Calculated properties

HSE predicts that a (011)-oriented surface of RbCON$_{4}$H (space group P$\bar{1}$, no. 2) (outermost layer N, subsurface N and N, from the bulk band edges) has a conduction band minimum below the vacuum level of 1.5 eV.